Simulation summary

Formula  Space group  Case  Theory  Remark  Result
ferroelectric LiTaO3  R3c  Ba on Li's site  DFT-r2SCAN  -  dNN(Ba–O) at q = +1 2.37 Å; Ba dopant offset from the lattice site at q = +1 0.55 Å
hafnium orthosilicate  I4_1/amd  Ba_Si center  DFT-r2SCAN  -  dNN(Ba–O) at q = 0 2.27 Å; Ba dopant offset from the lattice site at q = 0 0.87 Å; dNN(Ba–O) at q = -1 2.12 Å; Ba dopant offset from the lattice site at q = -1 0.90 Å; dNN(Ba–O) at q = -2 2.27 Å; Ba dopant offset from the lattice site at q = -2 0.80 Å
rhombohedral YOF  R-3m  Ba on Y's site  DD-RSH-CAM  -  dNN(Ba–O) at q = +3 2.48 Å; Ba dopant offset from the lattice site at q = +3 0.03 Å; dNN(Ba–O) at q = +2 2.46 Å; Ba dopant offset from the lattice site at q = +2 0.17 Å; dNN(Ba–O) at q = +1 2.49 Å; Ba dopant offset from the lattice site at q = +1 0.10 Å
ZrO2  Pca21  Ba on Zr's site  DFT-HSE06  this charge state isn't settled  dNN(Ba–O) at q = 0 2.45 Å; Ba dopant offset from the lattice site at q = 0 0.45 Å
zeta-niobia  -  Ba_Nb center  DFT-HSE06  -  dNN(Ba–O) at q = -1 2.44 Å; Ba dopant offset from the lattice site at q = -1 0.56 Å; dNN(Ba–O) at q = -3 2.44 Å; Ba dopant offset from the lattice site at q = -3 0.50 Å